{"compound": "YPd₅Ga", "space_group": "P4/mmm", "system": "Gaᵢ[0], supercell size: 28 atoms", "method": "r²SCAN", "density of states within about 0.4 eV of the Fermi level [states/eV per atom]": 0.210}
{"compound": "Ti₂Ta₅ (100)", "space_group": "I4/mmm", "system": "thickness t = 6.5 Å", "method": "HSE", "calculated band gap [eV]": 0.00}
{"compound": "AgCu₂PS₄", "space_group": "Pmn2₁", "system": "Sb_{P}, sublattice concentration 1/4", "method": "LDA", "remark": "doubtful: it includes the strain energy of another functional's geometry", "substitution energy [eV]": 1.24}
{"compound": "Ca₃Mg₄Sc", "space_group": "P4/mmm", "method": "r2SCAN+D3(BJ)", "volume [Å³ per atom]": 28.4}
{"compound": "Cs₂Al₂P₂O₉", "space_group": "P1̄", "system": "V_{Al}[0], supercell size: 45 atoms", "method": "r²SCAN", "net spin moment of the cell [μB]": 3, "largest spin moment on one atom [μB]": 0.781}
{"compound": "Ag₂InNiF₈", "space_group": "P2/m", "method": "rVV10", "lattice constant a [Å]": 5.209, "lattice constant b [Å]": 6.524, "lattice constant c [Å]": 5.219}
{"compound": "Cu₂HgGeS₂Se₂", "space_group": "C2", "system": "Bi_{Se}, sublattice concentration 1/8", "method": "vdW-DF3-opt2", "remark": "doubtful: it includes the strain energy of another functional's geometry", "substitution energy [eV]": 1.28}
{"compound": "SrAgZnSi₂", "space_group": "I4̄m2", "method": "MACE-MPA-0 (machine-learned potential)", "formation energy [eV per atom]": -0.32}